Formula & Space group & Case & Method & Result \\
\hline
Al2CuNi3Ti2 & No. 156 & Ni-site Pd (PdNi) (next to 3 Al, 1 Cu, 3 Ni and 4 Ti), 1 in 12 & r2SCAN+rVV10 & DOS within ~0.4 eV of EF 0.525 states/eV per atom \\
InAg4 & No. 166 & - & DFT (r2SCAN) & cell parameter a 3.014 Å; c-axis lattice parameter 35.46 Å; mass density 9.756 g/cm^3; average nearest-neighbor distance ⟨dNN⟩ 2.903 Å; closest atom–atom distance 2.875 Å \\